We ran optB86b-vdW on a bilayer of α-In2Se3 (fourfold side down) in AbBcA BcCaB stacking (atomic planes listed from the bottom, A/B/C for anions and a/b/c for cations) (remark: not checked against measurements; rough, as the gap is nearly or fully closed; a layer's own planes slip at some shifts, so it may keep its form only by symmetry) and found that its valence band maximum relative to the vacuum above is -6.441 eV and its conduction band minimum relative to the vacuum above is -6.467 eV.